body-centred cubic molybdenum (100) substrate with a thin melt-quenched TaN coating, layer areal density 44 atoms/nm², average of 2 samples, 159 Å² in-plane cell / r²SCAN (remark: a learned potential made the layer; the bare face reconstructs in this cell) / mean interatomic distance of bonded Mo–N pairs linking added atoms and substrate 2.17 angstrom / mean interatomic distance of bonded Mo–Ta pairs linking added atoms and substrate 3.06 angstrom